First-principles data

HSE06 run on orthorhombic Ga2GeO5 (Pnnm, #58) finished: computed smallest direct gap = 4.48 eV, computed band gap including spin-orbit coupling = 4.48 eV